Calculated properties

## Bi2CuPaS6 (R3)
r2SCAN+rVV10 results
volume: 25 Å³ per atom

## LiVMoO4Cl (P2_1/m, monoclinic)
r2SCAN+U results
quadrupole coupling size (V): 7.13 MHz
highest NQR line (V): 1.53 MHz
field gradient Vzz (Mo): 2.34 ×10²¹ V/m²
field gradient's asymmetry (Mo): 0.26
quadrupole coupling size (Mo): 1.24 MHz
highest NQR line (Mo): 0.368 MHz

## Ba3Sr2 (R-3m, rhombohedral)
r²SCAN results
resistivity times mean free path along worst axis: 489 ×10⁻¹⁶ Ω m²

## Cs2PaNp3O12 (P-1, triclinic)
r2SCAN+U results
electrons per atom (filled shells, Np 6d): 1.6
band centre from the valence band top (filled shells, Np 6d): -3.78 eV
electrons per atom (filled shells, Np 5f): 3.6
band centre from the valence band top (filled shells, Np 5f): -1.85 eV
electrons per atom (filled shells, O 2p): 4.5
band centre from the valence band top (filled shells, O 2p): -2.72 eV

## HfTi2Ga (P4/mmm)
r²SCAN results
states at the Fermi level per eV per atom of its element (Hf 5d): 0.71
states at the Fermi level per eV per atom of its element (Ti 3d): 0.89
states at the Fermi level per eV per atom of its element (Ga 4s): 0.012
states at the Fermi level per eV per atom of its element (Ga 4p): 0.19

## NaAgZrCl6 (P-31c, trigonal)
r2SCAN+rVV10 results
field gradient Vzz (Na): 0.041 ×10²¹ V/m²
field gradient's asymmetry (Na): 0.00
quadrupole coupling size (Na): 0.103 MHz
highest NQR line (Na): 0.052 MHz
field gradient Vzz (Ag): 1.80 ×10²¹ V/m²
field gradient's asymmetry (Ag): 0.00

## ThCu2 (P6/mmm)
r²SCAN results
quadrupole coupling size (Cu): 45.6 MHz
highest NQR line (Cu): 22.8 MHz

## ScMgZrCu (P4mm, tetragonal)
r²SCAN results
unscreened plasma energy of free electrons: 3.90 eV
least unscreened plasma energy over polarisations: 3.20 eV
lowest plasmon: 13.94 eV
plasmonic quality −ε1/ε2 at 633 nm: 0.44
sunlight absorbed by an opaque piece: 37 %
daylight through a 10 nm film: 25 %

## BiScSe3 (R3m, rhombohedral)
r2SCAN+rVV10 results
bulk over shear modulus: 1.68
longitudinal sound speed: 3.25 km/s
transverse sound speed: 1.87 km/s
mean sound speed: 2.08 km/s
Debye temperature: 208 K
minimum lattice thermal conductivity: 0.44 W/(m K)

## Mg8Pt2Au (Immm, orthorhombic)
r²SCAN results
interband ε2 (0.5 eV): 139
interband ε2 (0.75 eV): 58
interband ε2 (1 eV): 35
interband ε2 (1.25 eV): 22
interband ε2 (1.5 eV): 14
interband ε2 (2 eV): 8.8

## Cu4Zn5Ga (C2/m, monoclinic)
r²SCAN results
volume: 14 Å³ per atom

## PrInO3 perovskite
r²SCAN results
distance to the next valence band: 0.00 eV

## K3Hg2SbO6 (C2/m, monoclinic)
r²SCAN results
energy above hull: 11 meV/atom
cohesive energy: 3.22 eV/atom
density: 6.41 g/cm³
formation energy with spin-orbit coupling: -1.296 eV/atom

## MgTe (Pmmn, orthorhombic)
r2SCAN+rVV10 results
distance to the next valence band: 0.00 eV

## ScPd8Al2 (Immm, orthorhombic)
r²SCAN results
permittivity at 633 nm (ε1): -2.7
permittivity at 633 nm (ε2): 20

## Ca2Zr2BiSb (P4mm, tetragonal)
r2SCAN+rVV10 results
quadrupole coupling size (Bi): 48.9 MHz
highest NQR line (Bi): 8.14 MHz
field gradient Vzz (Sb): 0.62 ×10²¹ V/m²
field gradient's asymmetry (Sb): 0.00
quadrupole coupling size (Sb): 8.11 MHz
highest NQR line (Sb): 2.43 MHz